When an O atom (bonded to 2 In and 1 Ga; 3.49 Å from the defect) at an O vacancy (charge +2; the missing O was bonded to 1 In and 3 Zn; nearest metals In at 2.1 Å, Zn at 2.3 Å, Zn at 2.5 Å, Zn at 2.8 Å and Ga at 3.4 Å) in amorphous In-Ga-Zn oxide (In:Ga:Zn = 1:1:2) is calculated with HSE06 on r2SCAN geometries (remark: such values missed their lab check; a learned potential made the glass), the ¹⁷O NMR quadrupolar coupling parameter C_Q is 6.15 MHz.

We ran LAK on r2SCAN geometries on an O atom (bonded to 1 In, 1 Ga and 1 Zn at 1.81 to 2.11 Å) (the higher in coupling of 2 such) in amorphous In-Ga-Zn-O (In:Ga:Zn = 1:3:2) (defect-free, quenched sample 7) (remark: such values missed their lab check; a learned potential made the glass) and found that its ¹⁷O NMR quadrupolar coupling parameter C_Q is 5.61 MHz.